antipolar Pbca-HfO$_{2}$ with 6.25% of the host cations replaced by scandium and 1.56% of the oxygen sites left vacant to compensate, in-plane lattice fixed to the polar phase's (001) plane at +1% biaxial strain, most stable orientation of this phase, one Hf$_{30}$Sc$_{2}$O$_{63}$ special quasirandom structure
functional: r²SCAN+rVV10
mean Bader charge of Sc: 2.12 e
mean Bader charge of Hf: 2.73 e
mean Bader charge of O: -1.37 e

t-ZrO$_{2}$:Sc (P42/nmc) with 12.5% Sc on the cation sublattice and 3.12% charge-compensating V_O on the O sublattice, in-plane lattice fixed to the polar phase's (001) plane at -2% biaxial strain, most stable orientation of this phase, one Zr$_{28}$Sc$_{4}$O$_{62}$ special quasirandom structure
functional: r²SCAN+rVV10
mean Bader charge of Sc: 2.12 e
mean Bader charge of Zr: 2.69 e
mean Bader charge of O: -1.35 e